Computed values

β-molybdenum digermanide, +1.2% biaxial strain in the (100) plane
functional: WC
DOS near EF (about ±0.2 eV): 0.275 states/eV per atom
mean Fermi speed: 3.942 10⁵ m/s
ΔE vs. the undeformed cell: 4.852 meV per atom
average of the two in-plane principal stresses (tension taken as positive): 4.066 GPa